Task: estimate the r2SCAN result for Mn2InN [P63/mmc].
Answer: mean formation energy of a set of vacancies 0.81 eV

Task: estimate the r2SCAN result for the (131) surface of HfZr2C3 [C2/m].
Answer: electron work function 4.08 eV

Q: What does r2SCAN give for the H interstitial (H_{i}) in ReV2 [I4/mmm]?
A: The M_tot(host cell + one H atom) − M_tot(host cell) is 0.00 μ_B.

Q: What does r2SCAN give for GdV3O6 [Pnma] (remark: the magnetic order is undecided)?
A: The maximum magnetic moment on an individual atom is 6.84 μ_B, the magnetic polarization J is 0.00 T and the FM stabilisation energy against the most favourable competing order is -19 meV per magnetic atom.

Q: What does r2SCAN give for Pd4MnI [I4/mmm] (remark: the magnetic order is undecided)?
A: The net magnetization is 0.83 μB per atom.

Q: What does r²SCAN+rVV10 give for trivanadium heptaoxide (V3O7) [Cc]?
A: The shear modulus G is 77 GPa and the E-modulus is 196 GPa.

Q: What does r2SCAN give for Sc4P3 [I4/mmm]?
A: The E_f is -1.42 eV/atom.

Q: What does r2SCAN give for the (001) surface of Hf3CO4 [Pnma]?
A: The VBM depth below vacuum is 5.42 eV.

Q: What does r2SCAN give for Sc8Zr4Ti8N19 [R-3m]?
A: The E_f is -2.00 eV/atom.

Q: What does r²SCAN+rVV10 give for ZrHfYO5Cl [P21/c]?
A: The net magnetization is 0.00 μB per atom.

Q: What does r2SCAN give for Ir2KO4 [Pmmn]?
A: The cell volume per atom is 15.0 Å³/atom.

Q: What does r²SCAN+rVV10 give for Cd4CsAs3 [P4/mmm]?
A: The E_f is -0.36 eV/atom.

Q: What does r²SCAN+U give for Ni23Li2O24 [R-3m]?
A: The bulk modulus K is 200 GPa.

Q: What does r2SCAN give for W3Ta3Cs2Te4S8 [Pmm2]?
A: The cell volume per atom is 27.6 Å³/atom.

Task: estimate the r2SCAN result for Ru2LaSi2 [I4/mmm].
Answer: net magnetization 0.00 μB per atom

Task: estimate the r²SCAN+rVV10 result for GdCuCd7Zn7Te8Se8 [Cm].
Answer: cell volume per atom 28.1 Å³/atom